First-principles data

Compound, Space group, Case, Functional, Result
Au8Ir, #139, 193Ir Mössbauer parameters, r2SCAN meta-GGA, nuclear quadrupole splitting of Ir 0.43 mm/s; electric field gradient (EFG) V_zz at iridium nuclei 2.79 ×10²¹ V/m²; EFG asymmetry (Ir) 0.00
TlAgBa4I2, #10, -, r2SCAN+rVV10, electric field gradient (EFG) V_zz at silver nuclei -4.83 ×10²¹ V/m²; EFG asymmetry (Ag) 0.00; electric field gradient (EFG) V_zz at thallium nuclei -34.1 ×10²¹ V/m²; EFG asymmetry (Tl) 0.96
Co8Pd, I4/mmm, -, r2SCAN meta-GGA, width of the energy range where the principal components of Re ε differ in sign 0.00 eV
HgCu2SiTe2S2, #5, -, r2SCAN meta-GGA, r.m.s. amplitude of vibration of sulfur parallel to the a axis at 298 K 0.095 angstrom; rms vibrational amplitude of S in the b direction at 298 K 0.101 angstrom; rms displacement of S along c at 298 K 0.101 angstrom